Simulation summary

Calculations on AlB12C6N10 (Amm2) with r²SCAN yield a net magnetic moment μ of 0.00 μB per atom.

With r²SCAN, we obtain for monoclinic Hf₅U₄P₁₀ (#12) a net magnetic moment μ of 0.00 μB per atom.

Calculations on orthorhombic Ga₄TaZr (#51) with r²SCAN yield a net magnetic moment μ of 0.00 μB per atom.

Calculations on KNa11Rh6F36 (P3) with r2SCANh (remark: the magnetic order is undecided) yield a net magnetic moment μ of 0.00 μB per atom.

With r²SCAN, we obtain for orthorhombic Al₁₂Co₁₀SrLi₇ (#38) (remark: the magnetic order is undecided) a net magnetic moment μ of 0.07 μB per atom.

With r²SCAN, we obtain for WOs2Ir (P2/m) a net magnetic moment μ of 0.00 μB per atom.

Calculations on tetragonal Cd₉Te₇Se₂ (#115) with r2SCAN+rVV10 yield a net magnetic moment μ of 0.00 μB per atom.

Calculations on triclinic Mo₃Cu₂Se₄ (#2) with r²SCAN yield a net magnetic moment μ of 0.00 μB per atom.

With r²SCAN, we obtain for cubic Al₆Pb₄O₁₃ (#217) a net magnetic moment μ of 0.00 μB per atom.

Calculations on rhombohedral ZrMg₂PbO₆ (#148) with r²SCAN yield a net magnetic moment μ of 0.00 μB per atom.

Calculations on trigonal InMg₅Sb₄ (#164) with MS2 yield a net magnetic moment μ of 0.00 μB per atom.

Calculations on SnGe2 (Imma) with r²SCAN yield a net magnetic moment μ of 0.00 μB per atom.